Calculated properties

crystal, functional, remark, "Eth (thermochemical, 0 K) [eV]"
the gas-phase dissociative ionization e⁻ + RuH2(CO) → RuH(CO)⁺ + H + 2 e⁻, B2GP-PLYP-D3(BJ)//ωB97X-D3(BJ), not checked against measurements, 11.03